Simulation summary

Crystal	Case	Functional	Result
second transition state in the aqueous cleavage of the Si-O bond of Si(OH)2-O in the ring Si(OH)2O(SiH2O)3 (a cluster model of SiO2) by HF with H3O⁺	3 further explicit waters, etchant at 1 mol/L, its parts already together, associative path; at this point: Si-O breaks and 2 H transfers	ωB97M-V/SMD//B3LYP-D4	Si-O Wiberg bond order (bond to the leaving group) 0.41; central Si atomic charge (IAO) 1.92 e; q_IAO(leaving O) -0.93 e
intermediate in the aqueous cleavage of the Si-O bond of Si(CH3)2(OH)-OSiH3 (a cluster model of a low-k organosilicate) by OH⁻	3 further explicit waters, etchant at 1 mol/L, associative path; at this point: adduct	ωB97M-V/SMD//B3LYP-D4	Si-O Wiberg bond order (bond to the leaving group) 0.42; central Si atomic charge (IAO) 1.65 e; q_IAO(leaving O) -1.03 e
first saddle point on the reaction path for Si–O bond rupture by HF in water-solvated Si(OH)2F-OSi(OH)3 (cluster model for SiO2)	3 further explicit waters, etchant at 1 mol/L, associative path; at this point: Si-F forms	ωB97M-V/SMD//B3LYP-D4	Si-O Wiberg bond order (bond to the leaving group) 0.70; central Si atomic charge (IAO) 1.98 e; q_IAO(leaving O) -1.02 e; Wiberg bond index of the forming Si–F bond 0.19
second transition state in the aqueous cleavage of the Si-O bond of Si(NH2)3-OSiH3 (a cluster model of silicon oxynitride) by water	3 further explicit waters, in pure water, associative path; at this point: 2 H transfers	ωB97M-V/SMD//B3LYP-D4	Si-O Wiberg bond order (bond to the leaving group) 0.59; central Si atomic charge (IAO) 1.76 e; q_IAO(leaving O) -1.04 e
second intermediate in the aqueous cleavage of the Si-O bond of Si(OH)F2-OSi(OH)3 (a cluster model of SiO2) by water (helped by H3PO4)	3 further explicit waters, etchant at 1 mol/L, associative path; at this point: adduct	ωB97M-V/SMD//B3LYP-D4	Si-O Wiberg bond order (bond to the leaving group) 0.66; central Si atomic charge (IAO) 1.96 e; q_IAO(leaving O) -1.02 e
IM2 (aqueous Si–O cleavage by HF2⁻, Si(OH)3-OSi(OH)3 cluster model of SiO2)	3 further explicit waters, etchant at 1 mol/L, associative path; at this point: adduct	ωB97M-V/SMD//B3LYP-D4	Si-O Wiberg bond order (bond to the leaving group) 0.36; central Si atomic charge (IAO) 1.93 e; q_IAO(leaving O) -0.88 e; Wiberg bond order of the new Si–F bond 0.52
third intermediate in the aqueous cleavage of the Si-O bond of Si(OH)2F-OSi(OH)3 (a cluster model of SiO2) by NH3	3 further explicit waters, etchant at 1 mol/L, associative path; at this point: adduct	ωB97M-V/SMD//B3LYP-D4	Si-O Wiberg bond order (bond to the leaving group) 0.34; central Si atomic charge (IAO) 1.86 e; q_IAO(leaving O) -0.85 e; Wiberg bond order of the new Si–N bond 0.44
the first intermediate in the aqueous cleavage of the Si-O bond of SiF2-O in the ring SiF2O(SiH2O)4 (a cluster model of SiO2) by F⁻	3 further explicit waters, etchant at 1 mol/L, associative path; at this point: adduct	ωB97M-V/SMD//B3LYP-D4	Si-O Wiberg bond order (bond to the leaving group) 0.68; central Si atomic charge (IAO) 1.99 e; q_IAO(leaving O) -1.01 e
intermediate in the aqueous cleavage of the Si-O bond of Si(OSiH3)2(CH3)-OSiH3 (a cluster model of a low-k organosilicate) by H2SO4	3 further explicit waters, etchant at 1 mol/L, its parts already together, associative path; at this point: adduct	ωB97M-V/SMD//B3LYP-D4	Si-O Wiberg bond order (bond to the leaving group) 0.36; central Si atomic charge (IAO) 1.77 e; q_IAO(leaving O) -0.84 e
intermediate state in Si-O bond cleavage by OH⁻(aq) in SiO2 represented by the cluster Si(OH)3-OSiH3	2 further explicit waters, etchant at 1 mol/L, associative path; at this point: adduct	ωB97M-V/SMD//B3LYP-D4	Si-O Wiberg bond order (bond to the leaving group) 0.54; central Si atomic charge (IAO) 1.86 e; q_IAO(leaving O) -1.05 e
first saddle point on the reaction path for Si–O bond rupture by NH3 in water-solvated Si(OSiH3)(OH)2-OSiH3 (cluster model for SiO2)	3 further explicit waters, etchant at 1 mol/L, associative path; at this point: Si-N forms	ωB97M-V/SMD//B3LYP-D4	Si-O Wiberg bond order (bond to the leaving group) 0.65; central Si atomic charge (IAO) 1.89 e; q_IAO(leaving O) -1.02 e; Wiberg bond index of the forming Si–N bond 0.19
the first transition state in the aqueous cleavage of the Si-O bond of SiH2(OSiH3)-OSiH3 (a cluster model of hydrogen silsesquioxane) by H3PO4	3 further explicit waters, etchant at 1 mol/L, associative path; at this point: Si-O forms	ωB97M-V/SMD//B3LYP-D4	Si-O Wiberg bond order (bond to the leaving group) 0.67; central Si atomic charge (IAO) 1.34 e; q_IAO(leaving O) -1.00 e; Wiberg bond index of the forming Si–O bond 0.25